* DyNaO2(100) surface (No. 141), against: CdTe: HSE06, as a correction to r2SCAN+rVV10 (remark: 4f levels left out) ionization potential from the HSE06 hybrid functional 5.49 eV, EA (HSE06) -0.39 eV
* NiV2MoO9 (C2/m), (001) surface: HSE06, as a correction to r2SCAN+rVV10 ionization potential from the HSE06 hybrid functional 9.62 eV
* LiO3Sb(011) surface (No. 52), against: InP: HSE06, as a correction to r2SCAN+rVV10 (remark: from the mean of two faces 1.9 eV apart; about 0.9 eV more on a face of like energy) ionization potential from the HSE06 hybrid functional 7.92 eV, EA (HSE06) 3.61 eV
* Tl4Al2SiTe2S5 (P-1), (010) surface: HSE06, with the vacuum from r2SCAN+rVV10 ionization potential from the HSE06 hybrid functional 4.41 eV, EA (HSE06) 2.90 eV
* PtV5F24 (P-1), (001) surface: HSE06, as a correction to r2SCAN+rVV10 ionization potential from the HSE06 hybrid functional 9.87 eV, hybrid-functional (HSE06) electron affinity at the most stable facet 6.81 eV
* AgCsNbRbS4(010) surface (No. 15), against: InP: HSE06, as a correction to r2SCAN+rVV10 (remark: about 0.4 eV more on a face of like energy) ionization potential from the HSE06 hybrid functional 5.04 eV, EA (HSE06) 1.88 eV
* Al2CsSbTe2(001) surface (No. 131): HSE06, as a correction to r2SCAN+rVV10 ionization potential from the HSE06 hybrid functional 1.96 eV, hybrid-functional (HSE06) electron affinity at the most stable facet 0.28 eV
* CF-type Al2CaO4(101) surface, against: GaN: HSE06, as a correction to r2SCAN (remark: about 3.9 eV less on a face of like energy) ionization potential from the HSE06 hybrid functional 8.55 eV, EA (HSE06) 1.79 eV
* H9Ir2K3(01-12) surface (No. 167): HSE06, as a correction to r2SCAN ionization potential from the HSE06 hybrid functional 4.78 eV, EA (HSE06) 1.09 eV
* Tl2Nb4O11 (C2/c), (100) surface: HSE06, as a correction to r2SCAN+rVV10 ionization potential from the HSE06 hybrid functional 5.31 eV, EA (HSE06) 2.16 eV
* Ba2Cu2FMgO5ScSeSr2Te(001) surface (No. 129): HSE06, as a correction to r2SCAN+rVV10 ionization potential from the HSE06 hybrid functional 2.02 eV, hybrid-functional (HSE06) electron affinity at the most stable facet -0.44 eV
* CaMg7Ni2O10 (C2/m), (001) surface, against: Si: HSE06, as a correction to r2SCAN+U+rVV10 ionization potential from the HSE06 hybrid functional 5.02 eV, EA (HSE06) -0.04 eV